formula & symmetry & system & functional & lowest optical phonon frequency at Γ (imaginary shown as negative) [cm⁻¹] \\
\hline
CaZn$_2$AlSi & Imm2, orthorhombic & - & PET-OMat-S (machine-learned potential) & 103.7 \\
Ti$_4$Si$_2$CN & P$\bar{3}$m1, trigonal & - & PET-OMat-S (machine-learned potential) & 118.3 \\
Nb$_5$VMo$_2$ & C2, monoclinic & - & GGA-PBEsol & 156.0 \\
Au$_2$Ni$_2$AsP & P4mm, tetragonal & - & PET-OMat-S (machine-learned potential) & 28.37 \\
ordered Sn$_{0.5}$Ge$_{2.5}$C & Cmm2, orthorhombic & - & PET-OMAD-S (machine-learned potential) & 96.81 \\
Y$_2$ScAlN$_4$ & Pmmm, orthorhombic & - & HSE & -302.0 \\
Ge3Si11 & R3m & - & GGA-PBEsol & 51.85 \\
monoclinic Ag$_2$CO$_3$ & - & -1.5% biaxial strain parallel to (010) & r²SCAN & 19.22 \\
BaMgCu$_2$P$_2$ & P$\bar{3}$m1, trigonal & -0.5% biaxial strain parallel to (11$\bar{2}$0) & r²SCAN & 80.34 \\
AgSn$_2$ & R$\bar{3}$m, rhombohedral & - & r²SCAN & 81.94 \\
Zr3MoRu2 & P4/mmm & - & r²SCAN & 85.68 \\
InGa$_3$P$_3$Sb & P3m1, trigonal & - & r²SCAN & 44.79 \\
Ba2LaBiO6 & C2/m & - & GGA-PBEsol & 58.82 \\
YZrSn & P4/nmm, tetragonal & - & r²SCAN & 81.87 \\
CuHg$_2$ScSe$_4$ & I$\bar{4}$, tetragonal & lattice fixed to that of CuHg$_2$AlSe$_4$ & GGA-PBEsol & 15.58 \\
ordered Hf$_{0.5}$Ti$_{0.5}$Au & P4mm, tetragonal & -2.25% biaxial strain parallel to (001) & r²SCAN & 100.2 \\